Simulation summary

- interstitial carbon near the 4H-SiC(1-100)/SiO2 interface, 0.6 Å into the amorphous SiO2 from interface 2, bonded to 1 O + 1 Si at charge +2, bonded to 3 Si at charge -2: TASK (remark: one site in one model; the same calculation in HSE06 missed its lab check) U_eff (q = +1) 1.13 eV